optB86b-vdW on r2SCAN geometries run on orthorhombic RhSi (rhodium silicide) (Pnma), Pt hopping between interstitial positions, axes b < a < c (remark: not checked against measurements) finished: energy barrier for migration parallel to [010] = 0.96 eV, activation energy for migration in three dimensions = 2.25 eV, formation energy of the highest transition state for Pt migration, referenced to bulk Pt = 3.49 eV, energy of the true interstitial relative to the lowest-energy configuration, in which it occupies a host site = 0.34 eV, migration barrier for purely interstitial diffusion, without occupying a host lattice site = 1.44 eV
RPBE run on theta-tantalum nitride, vacancy-mediated Au diffusion on the Ta sublattice, path: the lowest for long-range travel within one plane (remark: not checked against measurements) finished: migration energy barrier = 2.94 eV
r²SCAN run on cubic Ni₃Si (trinickel silicide) (Pm3̄m), Ru hopping between interstitial positions (remark: not checked against measurements; a lower path may be missing) finished: Em in the (001) plane = 1.21 eV, upper bound on the barrier to 3D long-range migration, Em = 1.47 eV, formation energy of the highest transition state for Ru migration, referenced to bulk Ru = 5.64 eV, migration barrier for purely interstitial diffusion, without occupying a host lattice site = 1.26 eV
RPBE on r2SCAN geometries run on trigonal intermetallic Ni₂Al₃ (P3̄m1), vacancy-mediated migration of Li, on Ni's site, paired with a vacancy of Ni (remark: not checked against measurements; the whole cell distorts, so it may depend on the cell's size; activation energies built on it missed their lab check) finished: activation energy for migration in three dimensions = 2.31 eV, energy of the highest solute–vacancy exchange transition state above the lowest-energy solute–vacancy pair = 1.31 eV
r²SCAN run on diffusion of the pair of substitutional Si and a vacancy on Rh sites along the Σ5 (310)[001] symmetric tilt grain boundary in CsCl-type RhAl (remark: not checked against measurements; a path might leave an antisite behind) finished: barrier height for diffusive migration along [13̄0] = 4.85 eV, lowest-direction migration energy relative to bulk = -1.87 eV, migration barrier in the easiest direction minus the bulk's, plus the segregation energy = -4.49 eV
optB86b-vdW on r2SCAN geometries run on cubic intermetallic OsAl (Pm3̄m), vacancy-mediated migration of Mo, on Al's site, paired with a vacancy of Al (remark: not checked against measurements; activation energies built on it missed their lab check) finished: activation energy for migration in three dimensions = 4.77 eV, energy of the highest solute–vacancy exchange transition state above the lowest-energy solute–vacancy pair = 4.77 eV
optB86b-vdW on r2SCAN geometries run on hexagonal Ru (ruthenium) (P6₃/mmc), vacancy-mediated migration of Y, on Ru's site, paired with a vacancy of Ru (remark: not checked against measurements) finished: Em in the (001) plane = 2.31 eV, upper bound on the barrier to 3D long-range migration, Em = 2.31 eV, solute–vacancy binding energy (positive = attractive) = 0.90 eV
optB86b-vdW on r2SCAN geometries run on orthorhombic TiSi (titanium monosilicide) (Pnma), Cd hopping between interstitial positions, axes b < c < a (remark: not checked against measurements) finished: activation energy for migration in three dimensions = 2.20 eV, formation energy of the highest transition state for Cd migration, referenced to bulk Cd = 7.79 eV, energy of the true interstitial relative to the lowest-energy configuration, in which it occupies a host site = 0.98 eV, migration barrier for purely interstitial diffusion, without occupying a host lattice site = 1.28 eV
HSE run on zinc-blende aluminum arsenide (F4̄3m), Ag hopping between interstitial positions, path: the lowest for long-range travel, charge +1 (remark: not checked against measurements) finished: migration energy barrier = 0.33 eV
r²SCAN run on CuAl2 (I4/mcm), Sc migration by the vacancy mechanism, on Al's site, paired with a vacancy of Al (remark: not checked against measurements; an upper bound; activation energies built on it missed their lab check) finished: Em in the (110) plane = 1.76 eV, upper bound on the barrier to 3D long-range migration, Em = 2.44 eV, energy of the highest solute–vacancy exchange transition state above the lowest-energy solute–vacancy pair = 1.58 eV
r²SCAN run on cubic NbC (niobium carbide) (Fm3̄m), vacancy-mediated migration of Au, on Nb's site, paired with a vacancy of Nb (remark: not checked against measurements; an upper bound; activation energies built on it missed their lab check) finished: activation energy for migration in three dimensions = 3.37 eV
PBEsol on r2SCAN geometries run on trigonal W₂C (ditungsten carbide) (P3̄1m), vacancy-mediated migration of Hf, on W's site, paired with a vacancy of W (remark: not checked against measurements; activation energies built on it missed their lab check) finished: Em in the (001) plane = 3.18 eV, upper bound on the barrier to 3D long-range migration, Em = 3.37 eV, energy of the highest solute–vacancy exchange transition state above the lowest-energy solute–vacancy pair = 2.92 eV